First-principles data

[DFT-r2SCAN] Pd9AuAl2 (P4/mmm, #123): unscreened free-electron (Drude) plasma energy = 4.07 eV, smallest principal Drude plasma energy ħω_p = 3.84 eV, −ε′/ε″ (633 nm) = 0.52, fraction of incident sunlight absorbed by an opaque specimen = 32 %, T_vis of a 10 nm film = 25 %, width of the photon-energy range with hyperbolic dispersion = 0.00 eV
[DFT-r2SCAN] BaNi2In2 (P4/nmm): unscreened free-electron (Drude) plasma energy = 4.01 eV, smallest principal Drude plasma energy ħω_p = 2.66 eV, lowest plasmon energy = 10.46 eV, −ε′/ε″ (633 nm) = 0.47, fraction of incident sunlight absorbed by an opaque specimen = 37 %, T_vis of a 10 nm film = 34 %
[DFT-r2SCAN] MgAu5Ge (P4/mmm, #123): unscreened free-electron (Drude) plasma energy = 7.09 eV, smallest principal Drude plasma energy ħω_p = 6.66 eV, −ε′/ε″ (633 nm) = 1.3, fraction of incident sunlight absorbed by an opaque specimen = 24 %, T_vis of a 10 nm film = 37 %, width of the photon-energy range with hyperbolic dispersion = 0.00 eV
[DFT-r2SCAN] Ca2MgZn4Ga3 (P-4m2, #115): unscreened free-electron (Drude) plasma energy = 5.75 eV, smallest principal Drude plasma energy ħω_p = 5.51 eV, lowest plasmon energy = 12.61 eV, fraction of incident sunlight absorbed by an opaque specimen = 35 %, T_vis of a 10 nm film = 24 %, width of the photon-energy range with hyperbolic dispersion = 0.00 eV
[DFT-r2SCAN] Pd8SiAs2 (C2/m): unscreened free-electron (Drude) plasma energy = 4.27 eV, smallest principal Drude plasma energy ħω_p = 3.39 eV, lowest plasmon energy = 16.04 eV, −ε′/ε″ (633 nm) = 0.20, fraction of incident sunlight absorbed by an opaque specimen = 41 %, T_vis of a 10 nm film = 27 %
[DFT-r2SCAN] MgAu3In (Cm, #8): unscreened free-electron (Drude) plasma energy = 6.53 eV, smallest principal Drude plasma energy ħω_p = 6.10 eV, −ε′/ε″ (633 nm) = 0.98, fraction of incident sunlight absorbed by an opaque specimen = 24 %, T_vis of a 10 nm film = 19 %, width of the photon-energy range with hyperbolic dispersion = 0.00 eV
[DFT-r2SCAN] Sr2AgGaN (P2_1/m, #11): unscreened free-electron (Drude) plasma energy = 3.10 eV, smallest principal Drude plasma energy ħω_p = 1.71 eV, lowest plasmon energy = 10.78 eV, fraction of incident sunlight absorbed by an opaque specimen = 53 %, T_vis of a 10 nm film = 57 %, width of the photon-energy range with hyperbolic dispersion = 0.60 eV
[DFT-r2SCAN] TiPdAuZn (F-43m, #216): unscreened free-electron (Drude) plasma energy = 4.72 eV, lowest plasmon energy = 11.75 eV, fraction of incident sunlight absorbed by an opaque specimen = 43 %, T_vis of a 10 nm film = 29 %, ⟨ε_2^inter⟩ (800–2500 nm) = 32